Computed values

SbTeF (space group P63mc) was studied in r²SCAN+D4, where its density equals 5.68 g/cc and its energy relative to competing phases equals 139 meV per atom.

Within r²SCAN+rVV10, ZrMn3N (space group P4/mmm) is found to have a density of 6.59 g/cc, an energy relative to competing phases of 91 meV per atom, a cohesive energy per atom of 4.95 eV per atom and a density of states at the Fermi energy of 0.51 per eV per atom.

Within DFT-PBE, Li5B6C6 (space group P-31m, #162) is found to have a density of 2.06 g/cc, an energy relative to competing phases of 57 meV per atom, a cohesive energy per atom of 5.74 eV per atom and a density of states at the Fermi energy of 0.22 per eV per atom.

MoSCl3 (space group C2/c) was studied in r²SCAN+U+rVV10, where its density equals 3.25 g/cc and its energy relative to competing phases equals 147 meV per atom.